When a vacant Mg site in Mg2ZnTe3 (Cc, monoclinic) (4a position with (x, y, z) = (0, 0.08, 0)) is calculated with r²SCAN+rVV10 with HSE06 band edges, the E_ZPL (electron capture, initial charge -1) is 1.57 eV, the lattice relaxation energy for electron capture by the -1 charge state is 0.34 eV, the mean energy of the phonons coupled to electron capture by a center of charge -1 is 22 meV, the lower limit on the Huang–Rhys factor for electron capture by a center of charge -1 is 15.4, the classical nonradiative multiphonon (NMP) barrier for electron capture in charge state -1 is 1.11 eV and the vertical emission energy for radiative electron capture by the -1 state is 1.23 eV. When Mg vacancy in Mg2SiSe4 (Pnma) (site 4c at 0.23 0.25 0.49) is calculated with r²SCAN with HSE06 band edges (remark: further charges may be stable), the E_ZPL (electron capture, initial charge -1) is 1.98 eV, the lattice relaxation energy for electron capture by the -1 charge state is 0.42 eV, the mean energy of the phonons coupled to electron capture by a center of charge -1 is 33 meV, the lower limit on the Huang–Rhys factor for electron capture by a center of charge -1 is 12.8, the classical nonradiative multiphonon (NMP) barrier for electron capture in charge state -1 is 1.43 eV and the vertical emission energy for radiative electron capture by the -1 state is 1.56 eV. We ran r²SCAN with HSE06 band edges on Si on Al's site in Al2MoO6 (P42/mnm) (remark: further charges may be stable) and found that its E_ZPL (hole capture, initial charge 0) is 1.51 eV, its structural relaxation energy after a defect of charge 0 captures a hole is 0.76 eV, its average phonon energy for hole capture in charge state 0 is 81 meV, its lower bound to the Huang-Rhys S factor for hole capture at a centre in charge state 0 is 9.3, its classical nonradiative hole-trapping barrier (defect charge 0 before capture) is 0.19 eV and its vertical emission energy for radiative hole capture by the 0 state is 0.75 eV. We ran r²SCAN with HSE06 band edges on Ga on Ti's site in MgAl2TiO6 (R3) (remark: further charges may be stable) and found that its E_ZPL (electron capture, initial charge 0) is 3.74 eV, its lattice relaxation energy for electron capture by the 0 charge state is 1.31 eV, its mean energy of the phonons coupled to electron capture by a center of charge 0 is 66 meV, its lower limit on the Huang–Rhys factor for electron capture by a center of charge 0 is 20.0, its classical nonradiative multiphonon (NMP) barrier for electron capture in charge state 0 is 1.12 eV and its vertical emission energy for radiative electron capture by the 0 state is 2.42 eV.